Calculated properties

* Co2 Mn1 Ni1 (space group P4/mmm): PET-OMat-S (machine-learned potential) (remark: not the ground state) atomic volume 10.8 A^3/atom